Calculated properties

Within HSE06+D3(BJ), zirconium incorporated on the titanium sublattice (ZrTi) (site 1 of 2) in ordered Hf0.2Ti0.8Se1.6Te0.4 in P-3m1, No. 164 (on 1 of 12 sublattice sites) is found to have an electronic DOS in a window of about ±0.4 eV centered on the Fermi energy of 0.222 states/eV per atom.
Hafnium incorporated on the titanium sublattice (HfTi) (6-fold site) in Ni4Ti3Si4 in C2/m, No. 12 (on 1 of 9 sublattice sites) was studied in r²SCAN, where its substitution energy E_sub equals -0.38 eV.
Within r²SCAN, RhRuTaGe in I-4m2, No. 119 is found to have a calculated energy gap of 0.00 eV.
Within DD-RSH-CAM+SOC, ZrTl4S4 in C2/m, No. 12 is found to have a calculated maximum bandgap in the neighbourhood of the Fermi energy of 1.688 eV and a calculated HOMO-LUMO gap of 1.688 eV.